tetragonal EuCeN₂ in P4/mmm
functional: DFT (r2SCAN)
shear modulus G: 81 GPa
Young's modulus: 201 GPa

Sc2O3 in Fddd, no spin
functional: r2SCAN+U
E_f: -3.80 eV per atom
experiment: Sc2O3 (Ia-3): formation enthalpy -1908.7 kJ/mol (298 K)

delta-aluminium oxyhydroxide in Pmn2₁
functional: DFT (r2SCAN)
theoretical bandgap energy: 6.91 eV

tetragonal VTa₄SiB₂ in I4/mcm
functional: DFT (PBE)
E_f: -0.73 eV per atom

tetragonal Ag₂SrO₄ in I4₁/a
functional: DFT (r2SCAN)
D_calc: 6.32 g/cm^3
energy above the convex hull of competing phases: -53 meV/atom

hexagonal PdYAs in P6̄2m
functional: the RPA on formation and cohesion (on PBEsol's orbitals)
remark: from grey As
formation energy from exact exchange plus RPA correlation (EXX+RPA): -1.29 eV per atom

tetragonal OsThI in P4/nmm
functional: r2SCAN+rVV10
average volume per atom: 29.2 Å^3/atom

orthorhombic Li₃SCl in Pmc2₁
functional: hybrid DFT (HSE06)
theoretical minimum vertical gap between the valence and conduction bands: 4.81 eV

BaAu2Se2 in P41212
functional: DFT (r2SCAN)
D_calc: 7.69 g/cm^3
energy above the convex hull of competing phases: -11 meV/atom
cohesion energy: 3.81 eV per atom

monoclinic CuNa₄TeO₆ in C2/m
functional: DFT (r2SCAN)
E_f: -1.55 eV per atom

monoclinic H₃OGeF₅ in P2₁
functional: DFT (r2SCAN)
E_f: -1.98 eV per atom

hexagonal La₄AsTe₃ in P6₃/mmc
functional: DFT (r2SCAN)
net magnetic moment μ: 0.00 μB/atom